Calculated properties

Within HSE, the complex formed by a substitutional Lu impurity at the Hf site and a substitutional Lu impurity at the Hf site in baddeleyite-type hafnium dioxide (spin state with total moment 0 μB for defect charge 0 and 1 μB for defect charge -1, metastable form of the defect at charge -1) (remark: one charge is never the lowest (negative U)) is found to have a mass-weighted displacement ΔQ between the charge states (0/-1) of 7.69 amu^½ Å and a largest displacement of an atom between the charge states (0/-1) of 1.52 Å.
The complex formed by F in an interstitial position and a substitutional Cl impurity at the C site in 4H-silicon carbide (C_h site, net magnetic moment 1 μB when the charge is +1 and 0 μB when it is 0) was studied in HISS, where its mass-weighted displacement ΔQ between the charge states (+1/0) equals 0.98 amu^½ Å and its largest displacement of an atom between the charge states (+1/0) equals 0.12 Å.
The complex formed by Sb on a lattice site and Sb on a lattice site in silicon-I (total spin moment of 0 μB in the +2 charge state and 1 μB in the +1 charge state) was studied in r²SCAN (remark: the pair isn't bound at some charges; depends on the cell's size), where its mass-weighted displacement ΔQ between the charge states (+2/+1) equals 0.34 amu^½ Å and its largest displacement of an atom between the charge states (+2/+1) equals 0.02 Å.